When the gas-phase reaction In(NMe2)2(OH) → In(NMe2)2 + OH is calculated with a collision-limit estimate on CCSD(T)//PBE0-D3(BJ) (remark: not checked against measurements; the program warned about an electronic state), the log10 of the upper limit to the high-pressure-limit rate constant (s⁻¹) at 200 °C is -22.3, the log10 of the upper limit to the high-pressure-limit rate constant (s⁻¹) at 300 °C is -15.3 and the log10 of the upper limit to the high-pressure-limit rate constant (s⁻¹) at 400 °C is -10.4. We ran a collision-limit estimate on CCSD(T)//PBE0-D3(BJ) on the gas-phase reaction TeHI → TeH + I (remark: not checked against measurements; spin-orbit coupling is treated only roughly) and found that its log10 of the upper limit to the high-pressure-limit rate constant (s⁻¹) at 200 °C is -1.9, its log10 of the upper limit to the high-pressure-limit rate constant (s⁻¹) at 300 °C is 1.0 and its log10 of the upper limit to the high-pressure-limit rate constant (s⁻¹) at 400 °C is 3.1. When the gas-phase reaction WF4Cl2 → WF3Cl2 + F is calculated with a collision-limit estimate on r2SCAN-D4//PBE0-D3(BJ) (remark: not checked against measurements), the log10 of the upper limit to the high-pressure-limit rate constant (s⁻¹) at 200 °C is -32.1, the log10 of the upper limit to the high-pressure-limit rate constant (s⁻¹) at 300 °C is -23.3 and the log10 of the upper limit to the high-pressure-limit rate constant (s⁻¹) at 400 °C is -17.1. We ran a collision-limit estimate on ωB97M(2)//PBE0-D3(BJ) on the gas-phase reaction Cu(hfac)(CNMe) → Cu(hfac) + CNMe (CNMe: methyl isocyanide, hfac: hexafluoroacetylacetonato) (remark: not checked against measurements) and found that its log10 of the upper limit to the high-pressure-limit rate constant (s⁻¹) at 200 °C is -6.2, its log10 of the upper limit to the high-pressure-limit rate constant (s⁻¹) at 300 °C is -2.1 and its log10 of the upper limit to the high-pressure-limit rate constant (s⁻¹) at 400 °C is 0.7.